Computed values

formula	system	functional	remark	result
amorphous SiO₂ with 4.1 OH/nm²	(cyclopentadienyl)trimethoxohafnium adsorbed on a full inhibitor layer of (dimethylamino)trimethylsilane (bound by SiMe3(NMe2) + H* → SiC3H9* + C2H7N; 2.8 per nm²), 1.45 nm² cell	transition-state theory on ωB97M-V//r²SCAN+rVV10	not checked against measurements; one patch of a glass that a learned potential made; the slab has a lower form; with estimated vibrations	Arrhenius activation energy of molecular desorption at 250 °C 0.73 eV; base-10 logarithm of the rate constant for desorption of the intact molecule in s⁻¹ at 150 °C 9.6; base-10 logarithm of the rate constant for desorption of the intact molecule in s⁻¹ at 250 °C 11.3; base-10 logarithm of the rate constant for desorption of the intact molecule in s⁻¹ at 350 °C 12.4
a-Si₃N₄ with 4.3 NH₂/nm² and 4.3 NH/nm²	bis(ethylbenzene)molybdenum adsorbed, 1.16 nm² cell	transition-state theory on rev-vdW-DF2//r²SCAN+rVV10	not checked against measurements; a structure isn't fully relaxed; crowded by its periodic images; one patch of a glass that a learned potential made; the slab has a lower form	Arrhenius activation energy of molecular desorption at 250 °C 0.78 eV; base-10 logarithm of the rate constant for desorption of the intact molecule in s⁻¹ at 150 °C 8.6; base-10 logarithm of the rate constant for desorption of the intact molecule in s⁻¹ at 250 °C 10.4; base-10 logarithm of the rate constant for desorption of the intact molecule in s⁻¹ at 350 °C 11.6; base-10 logarithm of the rate constant for desorption of the intact molecule in s⁻¹ at 450 °C 12.4
clean copper (111) surface	(cyclopentadienyl)tris(dimethylamido)hafnium adsorbed on a full inhibitor layer of butanethiol (bound by BuSH → C4H9S* + ½ H2; 6.1 per nm²), less one molecule per cell,, 1.48 nm² cell	transition-state theory on optB88-vdW//r²SCAN+rVV10	not checked against measurements; with estimated vibrations	Arrhenius activation energy of molecular desorption at 250 °C 0.89 eV; base-10 logarithm of the rate constant for desorption of the intact molecule in s⁻¹ at 150 °C 8.4; base-10 logarithm of the rate constant for desorption of the intact molecule in s⁻¹ at 250 °C 10.5; base-10 logarithm of the rate constant for desorption of the intact molecule in s⁻¹ at 350 °C 11.9
clean ruthenium (0001) surface	bis(ethylcyclopentadienyl)ruthenium adsorbed on a full inhibitor layer of methoxytrimethylsilane (bound by SiMe3(OMe) → SiC4H11O* + ½ H2; 2.5 per nm²), less one molecule per cell,, 1.57 nm² cell	transition-state theory on optB88-vdW//r²SCAN+rVV10	not checked against measurements; with estimated vibrations	Arrhenius activation energy of molecular desorption at 250 °C 0.96 eV; base-10 logarithm of the rate constant for desorption of the intact molecule in s⁻¹ at 150 °C 6.8; base-10 logarithm of the rate constant for desorption of the intact molecule in s⁻¹ at 250 °C 9.0; base-10 logarithm of the rate constant for desorption of the intact molecule in s⁻¹ at 350 °C 10.5
amorphous TiO₂ with 4.1 OH/nm²	(1-ethyl-1,4-cyclohexadiene)(ethylbenzene)ruthenium adsorbed, 1.46 nm² cell	transition-state theory on r²SCAN+rVV10	not checked against measurements; crowded by its periodic images; one patch of a glass that a learned potential made	Arrhenius activation energy of molecular desorption at 250 °C 1.29 eV; log10 of the prefactor of molecular desorption in s⁻¹ at 250 °C 18.3; base-10 logarithm of the rate constant for desorption of the intact molecule in s⁻¹ at 150 °C 2.9; base-10 logarithm of the rate constant for desorption of the intact molecule in s⁻¹ at 250 °C 5.9; base-10 logarithm of the rate constant for desorption of the intact molecule in s⁻¹ at 350 °C 7.8; base-10 logarithm of the rate constant for desorption of the intact molecule in s⁻¹ at 450 °C 9.2
bare W(110)	bis(diethylamino)silane adsorbed on a full inhibitor layer of aniline (bound by aniline → C6H6N* + ½ H2; 2.0 per nm²), 1.48 nm² cell	transition-state theory on rev-vdW-DF2//r²SCAN+rVV10	not checked against measurements; with estimated vibrations	Arrhenius activation energy of molecular desorption at 250 °C 1.78 eV; base-10 logarithm of the rate constant for desorption of the intact molecule in s⁻¹ at 150 °C -0.8; base-10 logarithm of the rate constant for desorption of the intact molecule in s⁻¹ at 250 °C 3.3; base-10 logarithm of the rate constant for desorption of the intact molecule in s⁻¹ at 350 °C 6.1
amorphous Al₂O₃ with 7.2 OH/nm²	MoCl5 adsorbed on a full inhibitor layer of butyl(dimethylamino)dimethylsilane (bound by SiMe2(nBu)(NMe2) + H* → SiC6H15* + C2H7N; 2.7 per nm²), less one molecule per cell,, 1.11 nm² cell	transition-state theory on rev-vdW-DF2//r²SCAN+rVV10	not checked against measurements; one patch of a glass that a learned potential made; the reference layer relaxed to a lower form; the slab has a lower form; with estimated vibrations	Arrhenius activation energy of molecular desorption at 400 °C 0.98 eV; base-10 logarithm of the rate constant for desorption of the intact molecule in s⁻¹ at 250 °C 9.1; base-10 logarithm of the rate constant for desorption of the intact molecule in s⁻¹ at 400 °C 11.2; base-10 logarithm of the rate constant for desorption of the intact molecule in s⁻¹ at 550 °C 12.6
amorphous HfO₂ with 6.7 OH/nm²	diethyl disulfide adsorbed, 1.19 nm² cell	transition-state theory on HSE06-D3(BJ)//r²SCAN+rVV10	not checked against measurements; one patch of a glass that a learned potential made	Arrhenius activation energy of molecular desorption at 250 °C 1.35 eV; base-10 logarithm of the rate constant for desorption of the intact molecule in s⁻¹ at 150 °C 1.1; base-10 logarithm of the rate constant for desorption of the intact molecule in s⁻¹ at 250 °C 4.2; base-10 logarithm of the rate constant for desorption of the intact molecule in s⁻¹ at 350 °C 6.3; base-10 logarithm of the rate constant for desorption of the intact molecule in s⁻¹ at 450 °C 7.8
clean molybdenum (110) surface	aniline adsorbed, 1.12 nm² cell	transition-state theory on r²SCAN+rVV10	-	Arrhenius activation energy of molecular desorption at 250 °C 3.48 eV; log10 of the prefactor of molecular desorption in s⁻¹ at 250 °C 19.2; base-10 logarithm of the rate constant for desorption of the intact molecule in s⁻¹ at 150 °C -22.3; base-10 logarithm of the rate constant for desorption of the intact molecule in s⁻¹ at 250 °C -14.3; base-10 logarithm of the rate constant for desorption of the intact molecule in s⁻¹ at 350 °C -9.0; base-10 logarithm of the rate constant for desorption of the intact molecule in s⁻¹ at 450 °C -5.1
pristine (100) surface of TiN	MoOF4 adsorbed on a full inhibitor layer of bis(dimethylamino)dimethylsilane (bound by SiMe2(NMe2)2 → SiC4H12N* + C2H6N*; 1.1 per nm²), less one molecule per cell,, 1.78 nm² cell	transition-state theory on optB88-vdW//r²SCAN+rVV10	not checked against measurements; its electronic state is in doubt; with estimated vibrations	Arrhenius activation energy of molecular desorption at 400 °C 4.89 eV; base-10 logarithm of the rate constant for desorption of the intact molecule in s⁻¹ at 250 °C -28.8; base-10 logarithm of the rate constant for desorption of the intact molecule in s⁻¹ at 400 °C -18.2; base-10 logarithm of the rate constant for desorption of the intact molecule in s⁻¹ at 550 °C -11.6
clean cobalt (0001) surface	(cyclopentadienyl)trimethoxohafnium adsorbed, 0.84 nm² cell	transition-state theory on r²SCAN+rVV10	crowded by its periodic images	Arrhenius activation energy of molecular desorption at 250 °C 2.00 eV; log10 of the prefactor of molecular desorption in s⁻¹ at 250 °C 21.2; base-10 logarithm of the rate constant for desorption of the intact molecule in s⁻¹ at 150 °C -2.6; base-10 logarithm of the rate constant for desorption of the intact molecule in s⁻¹ at 250 °C 2.0; base-10 logarithm of the rate constant for desorption of the intact molecule in s⁻¹ at 350 °C 5.1; base-10 logarithm of the rate constant for desorption of the intact molecule in s⁻¹ at 450 °C 7.2